DFT results

crystal & symmetry & method & G$_{iso}$ [GPa] & E (polycrystalline average) [GPa] & Poisson's ratio (polycrystalline average) & single-crystal elastic constant C11 [GPa] & single-crystal elastic constant C12 [GPa] & single-crystal elastic constant C13 [GPa] & measured \\
\hline
pyrite FeS2 & Pa-3 & revPBE & 130 & 302 & 0.158 & 377 & 31.7 & 31.7 & shear modulus = 132.5 GPa (pyrite), Young's modulus = 299.9 GPa (pyrite), Poisson's ratio = 0.16 (pyrite, isotropic mean value for mineral), C11 = 381.8 GPa (pyrite, single crystal, 298 K), C12 = 31 GPa (pyrite, single crystal, 298 K) \\